DFT results

Q: What does TPSS give for the CdInAlO4(11-20) surface (R3m) (t_film = 8.4 Å) (remark: doubtful: it includes the strain energy of another functional's geometry)?
A: The surface energy per unit area is 0.81 J/m2.

Task: estimate the DFT-PBEsol result for the Fe3NiP2(100) surface (Pmn2_1) (t_film = 3.5 Å).
Answer: surface energy per unit area 2.26 J/m2

Task: estimate the DFT-PBE result for the (100) surface of Pb5Se4Te (C2/m) (12.6 Å film) (remark: doubtful: it includes the strain energy of another functional's geometry).
Answer: surface energy per unit area 0.35 J/m2

Task: estimate the MACE-MPA-0 (machine-learned potential) result for the wurtzite indium monoantimonide(10-10) surface (t_film = 12.1 Å).
Answer: surface energy per unit area 0.37 J/m2

Q: What does PBE+D3 give for the ordered Sn0.5Ge0.5O2(110) surface (I4_1md) (t_film = 7.0 Å) (remark: doubtful: it includes the strain energy of another functional's geometry)?
A: The surface energy per unit area is 1.09 J/m2.

Task: estimate the EAM (force field) result for the MoFe3(0001) surface (P6_3/mmc) (t_film = 6.1 Å).
Answer: surface energy per unit area 1.54 J/m2

Q: What does DFT-PBEsol give for the MnFe5(100) surface (C2/m) (t_film = 13.6 Å)?
A: The surface energy per unit area is 3.15 J/m2.

Task: estimate the vdW-DF-cx result for the Pb4SnSe5(100) surface (I4/mmm) (t_film = 8.6 Å) (remark: doubtful: it includes the strain energy of another functional's geometry).
Answer: surface energy per unit area 0.49 J/m2

When InAs (F-43m) is measured, the surface energy is 0.43 J/m² (single crystal, (110) face, indentation).
Q: What does DFT (LDA) give for the (10-10) surface of wurtzite InAs (P63mc) (11.1 Å film) (remark: doubtful: it includes the strain energy of another functional's geometry)?
A: The surface energy per unit area is 0.55 J/m2.

Task: estimate the PET-OMat-S (machine-learned potential) result for the MgCdZn2O4(010) surface (Amm2) (t_film = 4.0 Å).
Answer: surface energy per unit area 2.28 J/m2

Experimentally, Pt (Fm-3m) has a mean surface energy of 2.28 J/m² (polycrystal).
Task: estimate the DFT (LDA) result for the platinum(001) surface (t_film = 3.9 Å).
Answer: surface energy per unit area 2.42 J/m2

Q: What does DFT-PBE give for the (010) surface of InScN2 (Pna21) (10.6 Å film) (remark: doubtful: it includes the strain energy of another functional's geometry)?
A: The surface energy per unit area is 1.40 J/m2.